First-principles data

We ran HSE06 + spin-orbit coupling on the AlxGa1−xAs (x = 0.125)–In0.125Al0.3125Ga0.5625As0.8125P0.1875 heterointerface (substrate: GaAs(001)) and found that its CBO (second layer − the first layer) is 0.177 eV, its VBO (first layer − the second layer) is 0.150 eV, its calculated Eg(first layer) is 1.44 eV and its calculated Eg(second layer) is 1.77 eV.
When the In0.4375Al0.5625As0.75Sb0.25–In0.375Al0.625As0.75Sb0.25 heterointerface (substrate: GaSb(001)) is calculated with HSE06 + spin-orbit coupling, the CBO (second layer − the first layer) is 0.0643 eV, the VBO (first layer − the second layer) is -0.0242 eV, the calculated Eg(first layer) is 0.973 eV and the calculated Eg(second layer) is 1.01 eV.
We ran HSE06 + spin-orbit coupling on the In0.5625Al0.125Ga0.3125As0.4375P0.5625–InxAl1−xAs (x = 0.5) heterointerface (substrate: InP(001)) and found that its CBO (second layer − the first layer) is 0.178 eV, its VBO (first layer − the second layer) is 0.0520 eV, its calculated Eg(first layer) is 1.20 eV and its calculated Eg(second layer) is 1.43 eV.
We ran HSE06 + spin-orbit coupling on the ZnxCd1−xSe (x = 0.5625)–Zn0.4375Cd0.3125Mg0.25S0.1875Se0.8125 heterointerface (substrate: Zn0.625Cd0.375Se(001)) and found that its CBO (second layer − the first layer) is 0.214 eV, its VBO (first layer − the second layer) is 0.295 eV, its calculated Eg(first layer) is 1.80 eV and its calculated Eg(second layer) is 2.31 eV.
When the In0.1875Al0.375Ga0.4375N–GaN heterointerface (substrate: GaN(10−10)) is calculated with HSE06 + spin-orbit coupling, the CBO (second layer − the first layer) is 0.103 eV, the calculated Eg(first layer) is 3.22 eV and the calculated Eg(second layer) is 3.22 eV.
We ran HSE06 + spin-orbit coupling on the Si1−xGex (x = 0.40625)–Si1−xGex (x = 0.21875) heterointerface (substrate: Si0.75Ge0.25(001)) and found that its CBO (second layer − the first layer) is -0.116 eV, its VBO (first layer − the second layer) is 0.187 eV, its calculated Eg(first layer) is 0.951 eV and its calculated Eg(second layer) is 1.02 eV.
We ran HSE06 + spin-orbit coupling on Al0.125Ga0.875Sb/InAs on InAs(001) and found that its CBO (second layer − the first layer) is -0.991 eV, its VBO (first layer − the second layer) is 0.558 eV, its calculated Eg(first layer) is 0.733 eV and its calculated Eg(second layer) is 0.300 eV.
We ran HSE06 + spin-orbit coupling on the In0.1875Al0.0625Ga0.75As–In0.375Ga0.625As0.375P0.625 heterointerface (substrate: GaAs(001)) and found that its CBO (second layer − the first layer) is 0.157 eV, its VBO (first layer − the second layer) is 0.281 eV, its calculated Eg(first layer) is 1.12 eV and its calculated Eg(second layer) is 1.56 eV.